Computed values

MS2 predicts that a 2D form of ordered Sn0.5Ge0.5Te has an electron affinity (EA) of 3.81 eV.

DFT-PBEsol predicts that a 2D form of PtHfS2Se2 (+1.6% biaxial strain in its plane) (remark: doubtful) has an electron affinity (EA) of 5.20 eV.

LAK gives a 2D form of InTe (indium(II) telluride) an electron affinity (EA) of 3.71 eV.

DFT-PBE gives a 2D form of ScBi2SbSe2Te4 (+1.5% biaxial strain in its plane) (remark: doubtful) an electron affinity (EA) of 4.67 eV.

HSE06@PBE predicts that a 2D form of PtSe2 (platinum(IV) selenide) has an electron affinity (EA) of 4.17 eV.

DFT (LDA) predicts that a 2D form of Bi2SeTe2 (remark: doubtful) has an electron affinity (EA) of 5.01 eV.

SCAN predicts that a 2D form of GaTe (gallium monotelluride) (on the lattice of GaSe) has an electron affinity (EA) of 3.57 eV.

HSE06@PBE gives a 2D form of ordered Sb2Se1.5Te1.25S0.25 (remark: doubtful) an electron affinity (EA) of 3.79 eV.

HSEsol predicts that a 2D form of PtZrSe2Te2 (remark: doubtful: the step to a band edge, which was taken from another method's bands, may not hold here) has an electron affinity (EA) of 4.41 eV.

DFT (LDA) gives a 2D form of BiLiBr4 (+0.5% biaxial strain in its plane) an electron affinity (EA) of 4.96 eV.

DFT-HSE06 gives a 2D form of ordered Sn0.5Ge0.5Sb2Te4 (+0.8% uniaxial strain in its plane, at right angles to a shortest lattice vector) (remark: doubtful) an electron affinity (EA) of 5.04 eV.

HSEsol predicts that a 2D form of ZrMo2O8 (zirconium(IV) molybdate) has an electron affinity (EA) of 5.31 eV.

DFT-r2SCAN gives a sheet of VS2 (+2% biaxial strain in its plane) an electron affinity (EA) of 5.91 eV.

DFT (LDA) predicts that a 2D form of WS2 (tungsten(IV) sulfide) has an electron affinity (EA) of 3.92 eV.

SCAN predicts that a 2D form of ordered Sb2S1.5Se0.5Te (+4% uniaxial strain along a shortest lattice vector, other dimensions held) (remark: doubtful) has an electron affinity (EA) of 4.88 eV.

DFT-PBE gives a 2D form of BiSb5S9 an electron affinity (EA) of 5.22 eV.